Simulation summary

According to DFT-r2SCAN, HfB2 in P6/mmm, #191 has a lattice constant c of 3.481 Å. As measured, it has a = 3.142, c = 3.477 Å (AlB2 type).